DFT results

La2AsPO8 [I-4], +2% uniaxial strain along [100], other dimensions held
functional: HSE06+BSE
remark: doubtful
binding energy of the lowest direct exciton: 1.023 eV
energy of the lowest bright exciton: 5.465 eV
refractive index at 589 nm with excitons: 1.928

BaAgAlF6 [P312], at 1.5 GPa
functional: G0W0+BSE
binding energy of the lowest direct exciton: 2.808 eV
refractive index at 589 nm with excitons: 1.448

monoclinic SiH2F2 [C2/c]
functional: G0W0+BSE
binding energy of the lowest direct exciton: 2.535 eV
energy of the lowest bright exciton: 9.072 eV
refractive index at 589 nm with excitons: 1.440

NaLiSnF6 [P312]
functional: HSE06+BSE
binding energy of the lowest direct exciton: 2.675 eV
energy of the lowest bright exciton: 5.425 eV
refractive index at 589 nm with excitons: 1.508

rock-salt CaO, (110) biaxial strain, ε = -2.4%
functional: HSE06+BSE
binding energy of the lowest direct exciton: 0.451 eV
energy of the lowest bright exciton: 5.107 eV
refractive index at 589 nm with excitons: 2.008
experimental value: unstrained CaO (Fm-3m): refractive index = 1.837 (single crystal, at 589 nm, 298 K)

ferroelectric LiTaO3 [R3c], -1% uniaxial strain along [1-100]
functional: HSE06+BSE
binding energy of the lowest direct exciton: 0.517 eV
refractive index at 589 nm with excitons: 2.294
experimental value: unstrained LiTaO3 (trigonal, R3c): refractive index = 2.176 (at 633 nm)

tetragonal BeCN2 [I-42d], (001) biaxial strain, ε = +0.75%
functional: HSE06+BSE
binding energy of the lowest direct exciton: 1.071 eV
energy of the lowest bright exciton: 5.013 eV
refractive index at 589 nm with excitons: 1.974

CO2 [Cmce]
functional: G0W0+BSE
binding energy of the lowest direct exciton: 4.803 eV
refractive index at 589 nm with excitons: 1.477
experimental value: CO2 (solid, Pa-3): refractive index = 1.41 (at 589 nm)